Simulation summary

With r2SCAN meta-GGA, we obtain for wolframite-type gallium tantalate in P2/c, No. 13 a volume of 11 A^3/atom.

Calculations on C7H4Cl2O in P21, No. 4 ((001)-plane biaxial strain: +3%) with HSE06+D3 yield a largest H–ligand distance in the first coordination shell of 1.106 Å and a (001) out-of-plane strain of -2.863 %.